DFT results

Compound	System	Method	Remark	Mean ICOHP of the intact back bonds to Pt before the modification (surface Pt bonded to 2 H of the added atoms) [eV]	Mean ICOHP of the intact back bonds to Pt after the modification (surface Pt bonded to 2 H of the added atoms) [eV]
H/Pt(111) with 22.5 H atoms nm⁻² adsorbed on the originally clean surface	surface area of 0.80 nm² per cell	r2SCAN+rVV10	a rebuilt layer, which a real surface needn't reach; from a provisional projection; r2SCAN+rVV10's magnetism here may be an artefact	-1.08	-0.95